DFT results

| formula | symmetry | functional | result |
|---|---|---|---|
| cubic intermetallic GdNiBi | F-43m, no. 216 | r2SCAN | VB1–VB2 splitting in the spin channel of the VBM 0.00 eV |
| orthorhombic Co<sub>2</sub>K<sub>3</sub>Cl<sub>2</sub>F<sub>5</sub> | Imm2, no. 44 | r²SCAN+U | VB1–VB2 splitting in the spin channel of the VBM 0.00 eV |
| monoclinic CsTlPuSe<sub>3</sub> (cesium thallium plutonium selenide) | P2<sub>1</sub>/m, no. 11 | r²SCAN+rVV10 | VB1–VB2 splitting in the spin channel of the VBM 0.05 eV |
| monoclinic LaPuH<sub>5</sub> (lanthanum plutonium hydride) | Cc, no. 9 | r2SCAN | VB1–VB2 splitting in the spin channel of the VBM 0.09 eV |
| monoclinic CuCm<sub>4</sub>O<sub>7</sub> | C2/m, no. 12 | r2SCAN | VB1–VB2 splitting in the spin channel of the VBM 0.02 eV |
| orthorhombic RbAgPuS<sub>3</sub> (rubidium silver plutonium sulfide) | Cmcm, no. 63 | r²SCAN+rVV10 | VB1–VB2 splitting in the spin channel of the VBM 0.19 eV |
| TlNiVBr6 | C2 | r²SCAN+U+rVV10 | VB1–VB2 splitting in the spin channel of the VBM 0.07 eV |
| Cs2PaI4Cl2 | C2/m | r²SCAN+rVV10 | VB1–VB2 splitting in the spin channel of the VBM 1.70 eV; energy separation between the spin-up and spin-down valence-band maxima 1.73 eV |
| triclinic CoPbHBP<sub>2</sub>O<sub>9</sub> | P-1, no. 2 | r²SCAN+U | VB1–VB2 splitting in the spin channel of the VBM 0.10 eV |
| Na2Ni2MnO6 | C2/m | r²SCAN+U | VB1–VB2 splitting in the spin channel of the VBM 0.29 eV |
| orthorhombic Sr<sub>2</sub>MnHfSe<sub>5</sub> (strontium manganese hafnium selenide) | Cmc2<sub>1</sub>, no. 36 | r²SCAN+rVV10 | VB1–VB2 splitting in the spin channel of the VBM 0.03 eV |
| tetragonal Ba<sub>2</sub>ZrVO<sub>6</sub> (barium zirconium vanadium oxide) | I4/mmm, no. 139 | r²SCAN+U | VB1–VB2 splitting in the spin channel of the VBM 1.10 eV |
| monoclinic Fe<sub>2</sub>Sr<sub>2</sub>As<sub>2</sub>N | C2/m, no. 12 | r2SCAN | VB1–VB2 splitting in the spin channel of the VBM 0.00 eV |
| monoclinic BaRuO<sub>4</sub> (barium ruthenium oxide) | P2<sub>1</sub>/c, no. 14 | r2SCAN | VB1–VB2 splitting in the spin channel of the VBM 0.00 eV |
| orthorhombic Li<sub>2</sub>UO<sub>3</sub> (lithium uranium oxide) | Cmmm, no. 65 | r²SCAN+U | VB1–VB2 splitting in the spin channel of the VBM 0.19 eV |
| Sr2CuGe2O7 | P-421m | r2SCAN | VB1–VB2 splitting in the spin channel of the VBM 0.00 eV |